{"compound": "In0.125Al0.5Ga0.375As/AlAs interface, pseudomorphic on In0.3125Al0.6875As(001)", "method": "HSE06+SOC", "CBO (second layer relative to the first layer) [eV]": -0.089, "VBO (first layer relative to the second layer) [eV]": 0.251, "theoretical Eg(first layer) [eV]": 1.619, "theoretical Eg(second layer) [eV]": 1.781}
{"compound": "Mg in place of Ge or Si at the interface of Ge on Si0.25Ge0.75(001)", "system": "1.59×10¹⁴ per cm²", "method": "hybrid DFT (HSE06)", "remark": "the alloy is an ordered stand-in", "segregation energy from bulk Si0.25Ge0.75 [eV]": -0.18, "energy of segregation from the germanium interior to the interface [eV]": 0.03, "partition energy ΔE (in Ge − in Si0.25Ge0.75) [eV]": -0.21}
{"compound": "ZnSnAs2(100) on TlAsS2(001)", "method": "r2SCAN+rVV10", "ideal work of separation [J/m^2]": 0.40, "shortest interatomic distance across the interface [Å]": 2.55, "interface dipole [eV]": 0.59}
{"compound": "P-62m TaN(10-11) on F-43m SiGe(110)", "method": "r2SCAN+rVV10", "shortest interatomic distance across the interface [Å]": 1.79, "interface dipole [eV]": -0.65}
{"compound": "CuBr", "space_group": "F-43m", "method": "DFT (r2SCAN)", "remark": "a coarse k-mesh leaves it low", "electronic permittivity εel": 5.0, "experiment": "electronic permittivity = 4.06"}
{"compound": "BiOF(001) on a Zn3Mo2O9(001) substrate", "method": "r2SCAN+rVV10 with HSE06 band edges", "VBO (film relative to the substrate) [eV]": -0.63}
{"compound": "amorphous Ge0.7Al0.3O1.85 on GaN", "method": "r2SCAN with hybrid band edges", "remark": "a learned potential made the glass; this method failed a lab check: barrier for electrons", "electron tunneling barrier [eV]": 1.619}
{"compound": "IrO2(110) on InGaSb2(001) [zincblende (100)]", "method": "r2SCAN+rVV10", "shortest interatomic distance across the interface [Å]": 1.88, "interface dipole [eV]": 1.44}